Computed values

compound & space group & system & method & remark & result \\
\hline
reaction SbO$_2$Cl(g) + e⁻ → SbO$_2$⁺(g) + Cl⁻(g) + e⁻ & - & - & ωB97M-V//ωB97X-D3(BJ) & not checked against measurements; unsure, as CCSD(T) disagrees; a ground state's spin is unsure & thermochemical threshold energy at 0 K 8.88 eV \\
reduced-density amorphous InGaZnO$_4$ (ρ = 4.75 g cm⁻³) & - & O atom (bonded to 3 In; 3.04 Å from the defect) at interstitial H (charge -1; as a hydroxyl; nearest metals Zn at 2.6 Å, In at 2.8 Å, In at 2.8 Å, Zn at 2.9 Å and Zn at 3.1 Å) & r2SCAN meta-GGA & such values missed their lab check; a learned potential made the glass; it may ionize in a larger cell; metals trap two of the electrons, and in HSE06 such forms are almost never as stable as charge +1 & quadrupole coupling C_Q of ¹⁷O 5.77 MHz; field-gradient asymmetry η 0.50 \\
the gas-phase oxidative addition PtCl2(CO) + H2O → PtH(OH)Cl2(CO) & - & - & PW6B95-D3(BJ)//ωB97X-D3(BJ) & the same calculation in ωB97M-V missed its lab check on activation energies & activation enthalpy at 298 K (from separated reactants, singlet path) 89.2 kJ/mol \\
cyclo[C(CH$_2$CH$_3$)(SiH)CHCHCHCH]* -> cyclo[C(CH$_2$CH$_3$)(Si)CHCHCHCH]* + H* on Si-terminated NiSi$_2$(111) & - & - & rev-vdW-DF2 & - & Si-H distance in the transition state (breaking bond) 1.83 Å; magnitude of the transition state's imaginary frequency (rigid slab) 626 cm-1; net Bader charge on the adsorbate in the transition state -0.31 e; zero-point correction to the forward barrier -0.11 eV \\
a-SiO$_2$ with an OH site density of 4.1 sites/nm² & - & reaction O-H* + Ru(chd)(CO)3 → O-Ru(CO)3(chd·H)* (Ru(chd)(CO)3 = tricarbonyl(1,3-cyclohexadiene)ruthenium) at a full inhibitor layer of bis(dimethylamino)dimethylsilane (bound by SiMe2(NMe2)2 + H* → SiC4H12N* + C2H7N; 2.1 per nm²), A = 1.45 nm², P = 10 Pa & transition-state theory on rev-vdW-DF2//r²SCAN+rVV10 & not checked against measurements; from a constrained structure, not a true saddle; one patch of a glass that a learned potential made; the slab has a lower form; with estimated vibrations & log10 of the rate constant of the reaction from the adsorbed state in s⁻¹ (250 °C) -31.8 \\
fluorinated monoclinic HfO$_2$($\bar{1}$11) surface (18.3 F/nm²) & - & surface Hf atom (bonded to 4 O and 4 F; 2.4 Å below the adsorbate-free surface's top heavy atom) beside reacted AlMe3 (split into CH3Al (on F) and C2H6 (with no bond to the surface)), θ = 0.76 nm⁻² & r²SCAN ΔSCF on r²SCAN+rVV10 geometries & its lab check passed, but had no case like this; the surface is metastable, as it has a lower form; its calibration, in a metal, may not carry over; other products may be lower; less sure, as electrons probably drifted into a level that the hole pulls down; less sure for a transition metal in a compound & core-level Hf 4f7/2 binding energy (from the vacuum level of the adsorbate-free surface, calibrated to one measured line) 22.93 eV \\
the gas-phase oxygen transfer MoCl4 + N2O → MoOCl4 + N2 & - & - & PBE0-D3(BJ)//ωB97X-D3(BJ) & the same calculation in ωB97M-V missed its lab check on activation energies; spin-contaminated & activation enthalpy at 298 K (from separated reactants, singlet path) 136.5 kJ/mol \\
non-crystalline Si$_3$N$_4$ with 4.3 surface NH$_2$ and 4.3 surface NH per square nanometer & - & (tert-butyl)(dimethylamino)dimethylsilane adsorbed, A = 1.16 nm², P = 10 Pa & transition-state theory on ωB97M-V//r²SCAN+rVV10 & not checked against measurements; one patch of a glass that a learned potential made; the slab has a lower form & log10 of the equilibrium fractional coverage by the intact molecule, ignoring reactions (250 °C) -7.5 \\
an adlayer of CN on Si-terminated CoSi2(111) & - & 1.12 nm² cell & rev-vdW-DF2 & - & work function (8.1 per nm²) 6.37 eV; mean Bader charge per adsorbate (8.1 per nm²) -0.90 e; work function (9.0 per nm²) 7.19 eV; mean Bader charge per adsorbate (9.0 per nm²) -0.83 e \\
Si & - & substitutional magnesium atom ($\mathrm{Mg_{Si}}$), μ$_{tot}$(q = 0) = 2 μB, μ$_{tot}$(q = -1) = 1 μB & DD-r²SCAN & the spin is unsure; the carrier changes its orbital on the way; such barriers missed their lab check, and real ones can be far lower & Marcus capture barrier (electron capture at charge 0) 0.68 eV; Marcus capture barrier (hole capture at charge -1) 0.23 eV \\
amorphous In-Ga oxide (In:Ga = 1:5) & - & O atom (bonded to 1 In and 2 Ga at 1.88 to 2.13 Å) (the lower in coupling of 2 such), defect-free, quenched sample 2 & LAK on r²SCAN geometries & such values missed their lab check; a learned potential made the glass & quadrupole coupling C_Q of ¹⁷O 4.95 MHz \\
gaseous FeBr & - & name: iron monobromide & B2GP-PLYP-D3(BJ)//ωB97X-D3(BJ) & not checked against measurements; a ground state's spin is unsure & vertical ionization energy 7.99 eV; adiabatic ionization energy 7.87 eV; vertical electron affinity 1.48 eV; adiabatic electron affinity 1.56 eV \\
gaseous ScCl2(SH) & - & name: dichloro(sulfanyl)scandium & ωB97M-V without VV10//ωB97X-D3(BJ) & - & dipole moment 0.60 D \\
O_i at the asymmetric 64° GB (8 $\bar{9}$ 1 12)/(3 2 $\bar{5}$ $\bar{1}$8), hcp Ru & - & stability rank 1 (of 159 sites, from the most stable down) by ML interatomic potential, 0.8 solute atoms per nm² of area & LAK + Landauer transport & the same calculation in r2SCAN missed its lab check on pure metals' clean boundaries & specific resistance added to the clean boundary's 0.010 fΩ m²; specific resistance 0.708 fΩ m²; mean electron reflection probability (incident from the (8 -9 1 12) grain) 54.1 %; mean electron reflection probability (incident from the (3 2 -5 -18) grain) 56.1 %; Landauer conductance per area 0.7779 ×10¹⁵ S/m² \\
isolated slab with 8 metal-atom layers built from bulk ferroelectric Pca21 ZrO$_2$ in the (011) orientation & - & polar axis c, in-plane lattice relaxed, with areas as cut, with 1 × (OH⁻ added on the positive face and H⁺ added on the negative face) per 38 Å² cell & r²SCAN on r²SCAN+rVV10 geometries & not checked against measurements & surface energy (mean of both faces, relative to the crystal and free H2O at 0 K) 1.10 J/m2; energy relative to the bulk monoclinic (P21/c) phase and free H2O at 0 K 373.5 meV per cation; energy of the crystal that it was cut from relative to the bulk monoclinic (P21/c) phase 50.0 meV per cation \\
amorphous mixed oxide of indium, gallium and zinc in the atomic proportions 1:3:6 & - & O atom (bonded to 1 Ga and 2 Zn; 3.82 Å from the defect) at an O vacancy (charge 0; the missing O was bonded to 1 Ga and 2 Zn; nearest metals Ga at 1.5 Å, Zn at 1.6 Å, Zn at 2.6 Å, Ga at 2.9 Å and Zn at 3.7 Å) & r2SCAN meta-GGA & such values missed their lab check; a learned potential made the glass; includes a lasting rearrangement of the glass & quadrupole coupling C_Q of ¹⁷O 4.60 MHz; field-gradient asymmetry η 0.67 \\
Ni at the coincidence interface of Cu(111) with cubic (3C) SiC(111) terminated by Si & - & solute coverage 1 atom per 0.72 nm², 13:9 coincidence cell, 13.9° rotation, SiC strained -1.4% and -1.4% & r2SCAN meta-GGA & not checked against measurements; an idealized interface, with no sites tried inside the SiC; the conductor would break within itself first & free-surface segregation energy from a substitutional site in bulk Cu (negative if bound) (solute on the Cu fracture surface) 0.04 eV \\
BH$_2$* on (CH$_3$)$_3$CN-precovered Mo(110), 1.7 (CH$_3$)$_3$CN nm⁻² & - & in-plane cell area 1.75 nm² & rev-vdW-DF2 & - & net Bader charge on the adsorbate -0.73 e; work function change on adsorption -0.02 eV; highest harmonic wavenumber of the adsorbate 2255 cm-1 \\
a-Al$_2$O$_3$ with an OH site density of 7.2 sites/nm² & - & trichloro(propyl)silane adsorbed, A = 1.11 nm² per cell & rev-vdW-DF2//r²SCAN+rVV10 & not checked against measurements; includes a surface proton's move; one patch of a glass that a learned potential made; the slab has a lower form & molecular adsorption energy (negative if bound) -0.70 eV \\
clean copper (111) surface & - & reaction AlHMe2 → AlMe2* + H* (AlHMe2 = hydridodimethylaluminium), A = 0.88 nm², P = 10 Pa & transition-state theory on rev-vdW-DF2//r²SCAN+rVV10 & this method missed its lab check on sticking probabilities; no saddle was found & log10 of the reaction probability per collision (250 °C) 0.0 \\
3C-SiC & F-43m & F on C's site, charge +1, F relaxed off the site, no free-carrier scattering & r²SCAN + T-matrix and Boltzmann transport & this method missed its lab check on dopants that give free carriers; the defect's scattering is probably a little low; may not be converged in the phonon mesh; its structure depends on the supercell's size & threshold defect concentration (lowering the lattice thermal conductivity at 300 K by 10%) 2.8e+18 cm⁻³; threshold defect concentration (lowering the lattice thermal conductivity at 300 K by 50%) 5.7e+19 cm⁻³ \\
cubic Al$_3$Sc(1 0 0) & Pm$\bar{3}$m, #221 & outer planes as cut: Al2/AlSc/Al2/AlSc at depths of 0.0/2.0/4.1/6.1 Å & r²SCAN+rVV10//rev-vdW-DF2 & not checked against measurements & work function 4.42 eV \\
MoF6 adsorbed on bare β-Ga2O3(010) & - & coverage 0.73 per nm², reacted: split into MoF4 (on Ga and O) and 2 × F (on Ga), 2 Mo-F bonds opened & RPBE-D3//r²SCAN+rVV10 & not checked against measurements; the surface is metastable, as it has a lower form; other products may be lower & reactive adsorption energy from the gas (negative if exothermic) -3.98 eV \\
surface reaction Al(C$_2$H$_5$)$_2$(ads) + TaBr$_5$(ads) → Al(C$_2$H$_5$)$_2$Br(ads) + TaBr$_4$(ads) on Al-terminated Al$_3$Ta(110) & - & - & rev-vdW-DF2 & this method missed its lab check; a lower minimum lies just before the saddle; the top lies below the separated reactants or products & activation barrier from the separately adsorbed reactants -0.10 eV \\
rearrangement of a ring-shaped C5 cluster adsorbed on Ir(111) into adsorbed CCCCC & - & ring-C5: a ring of bare carbon atoms & RPBE//rev-vdW-DF2 & not checked against measurements & reaction energy (each species adsorbed separately) -1.44 eV \\
HCHO–MoSi$_2$(110) adsorption system (tetragonal substrate, molybdenum/silicon surface termination) & - & - & rev-vdW-DF2 & this method missed its lab check & adsorption energy (negative if bound) -1.94 eV; formation energy (against CH4(g), H2O(g) and H2(g)) 0.40 eV \\
gaseous TiCl2(NH2) & - & name: amidodichlorotitanium & binary-encounter-Bethe (BEB) theory on Hartree-Fock orbitals with an ωB97M-V threshold & not checked against measurements; Hartree-Fock's electronic state may differ from DFT's & peak total electron-impact ionization cross section 11.9 Å²; electron energy at the peak of the ionization cross section 74 eV \\
wurtzite-structure GaN with 8.33% of its cation sites occupied by In & - & single-domain (0001) epitaxial film, -2% biaxial strain, alloy modeled by one Ga$_{44}$In$_4$N$_{48}$ SQS & r2SCAN meta-GGA & the same calculation in r2SCAN+rVV10 missed its lab check & piezoelectric constant d33,f of a clamped film (along its normal) 1.34 pm/V \\
a-Ta$_2$O$_5$ with an OH site density of 4.7 sites/nm² & - & reaction O-H* + Mo(NtBu)2(NMe2)2 → O-Mo(NtBu)(NHtBu)(NMe2)2* (Mo(NtBu)2(NMe2)2 = bis(tert-butylimido)bis(dimethylamido)molybdenum), A = 1.27 nm² per cell & optB88-vdW//r²SCAN+rVV10 & r2SCAN+rVV10 missed its lab check on barriers; a lower, reacted state exists; crowded by its periodic images; one patch of a glass that a learned potential made; the slab has a lower form & activation barrier (from the adsorbed state) 0.67 eV \\
the gas-phase abstraction Rh(acac)(cod) + OH → Rh(cyclo[CH2CH2CHCHCH2CHCHCH])(acac) + H2O & - & acac: acetylacetonate, cod: 1,5-cyclooctadiene & transition-state theory with Eckart tunneling on ωB97M-V//ωB97X-D3(BJ) & not checked against measurements; overstated, as the saddle lies below the reactants & log10 of the rate constant in cm³ molecule⁻¹ s⁻¹ (100 °C, high-pressure limit) -9.8; log10 of the rate constant in cm³ molecule⁻¹ s⁻¹ (200 °C, high-pressure limit) -10.5; log10 of the rate constant in cm³ molecule⁻¹ s⁻¹ (300 °C, high-pressure limit) -10.9; log10 of the rate constant in cm³ molecule⁻¹ s⁻¹ (400 °C, high-pressure limit) -11.2 \\
CH$_3$CH$_2$CH$_3$ adsorbate on Al$_3$Ti(110), Al-terminated & - & - & detailed balance with unit sticking on rev-vdW-DF2 & this method missed its lab check on binding energies & log10 of the desorption rate constant in s⁻¹ (200 °C) 12.4; log10 of the desorption rate constant in s⁻¹ (300 °C) 12.7; log10 of the desorption rate constant in s⁻¹ (400 °C) 12.9 \\
amorphous mixed oxide of indium, gallium and zinc in the atomic proportions 10:1:1 & - & In atom (neighbours O at 2.11, 2.11, 2.11, 2.23, 2.26 and 2.30 Å; nearest metal Ga at 3.02 Å; 5.13 Å from the defect) at an O vacancy (charge +1; the missing O was bonded to 2 In and 1 Ga; nearest metals Ga at 2.0 Å, In at 2.3 Å, In at 2.7 Å, Zn at 3.6 Å and Ga at 3.8 Å) & HSE06 on r²SCAN geometries & a learned potential made the glass; this form is never the stable one in HSE06 & net s spin on the atom (in its PAW sphere) 0.002 electrons; net p spin on the atom (in its PAW sphere) 0.002 electrons; net d spin on the atom (in its PAW sphere) 0.001 electrons \\